1. FeSi-type GeRu, Ru-site Li, 25% Li: PBEsol calculated energy of the lowest unoccupied state relative to the highest occupied state 0.000 eV
2. GeMn₃Nb₂ [No. 166], neutral Mn monovacancy, 24-atom cell, from the pure elements: r2SCAN defect formation energy 2.12 eV
3. In₃Mg₃Pt₂Rh(101̄0) [No. 189], 6.7 Å film: HSE06 calculated E_g 0.00 eV
4. InNiSn [No. 216]: HSE06 density of electronic states g(E) within roughly 0.4 eV on either side of the Fermi level 0.313 states/eV per atom, ΔH_mix relative to NiSn₂ (Fm3̄m) and NiIn₂ (Fm3̄m) -45.22 meV atom⁻¹
5. MnPdP [P4/nmm], (100) surface, 9.1 Å film: r2SCAN density of electronic states g(E) within roughly 0.2 eV on either side of the Fermi level 0.377 states/eV per atom, spin polarization near E_F -10.35 %, largest local spin magnetic moment μ_spin 3.776 μ_B
6. AgCu₅Ni₂ [No. 25]: HSE06 (remark: doubtful: it includes the strain energy of another functional's geometry) ΔE_f 0.13 eV atom⁻¹
7. Al₄Pt₂TaTi [No. 25], neutral C interstitial, 32-atom cell, from the pure elements: GAM (remark: doubtful: it includes the strain energy of another functional's geometry) defect formation energy 2.12 eV
8. potassium dioxodithiomolybdate [No. 15]: HSEsol+SOC calculated direct band gap 3.223 eV
9. AgW [No. 67]: HSEsol density of electronic states g(E) within roughly 0.2 eV on either side of the Fermi level 0.387 states/eV per atom, average electron speed at the Fermi level 6.648 10⁵ m/s
10. Ba5Sb2O2 [C2/m]: PBEsol+D3 harmonic average of the effective mass of holes over crystal directions 0.996 m_0
11. AgAu₁₅In₄ [No. 123], In-site Al (site 2 of 2), 1 in 8: PBEsol substitution energy E_sub -0.37 eV
12. CGe₅Si [No. 44], Ge-site In (site 7 of 10), 10% In: r2SCAN (remark: doubtful) density of electronic states g(E) within roughly 0.4 eV on either side of the Fermi level 0.134 states/eV per atom
13. SbSiV(100) [No. 129], 3.5 Å film: r2SCAN+rVV10 ionisation energy 4.60 eV
14. K₂S₄SrZn₂ [No. 12]: r2SCAN V/N 25.6 A^3/atom
15. ditantalum silicide [No. 140], Ta-site Lu, 1 in 16: AM05 density of electronic states g(E) within roughly 0.4 eV on either side of the Fermi level 0.587 states/eV per atom
16. PSeY [No. 11]: PET-MAD-S 1.6 (machine-learned potential) V/N 21.5 A^3/atom